First-principles data

Formula & Space group & Method & Result \\
\hline
Li$_2$CeCoO$_4$ & I$\bar{4}$2m, tetragonal & r²SCAN+U & total magnetic moment per atom 0.00 μB/atom \\
Y$_4$RhBi & P2$_1$/m, monoclinic & r2SCAN meta-GGA & Y–Rh nearest-neighbor distance 2.66 Å; Y–Bi nearest-neighbor distance 3.18 Å \\